Q: What does r²SCAN+rVV10 give for cubic NaIn2AlF6 (Fm-3m, no. 225)?
A: The net magnetic moment μ is 0.00 μ_B/atom.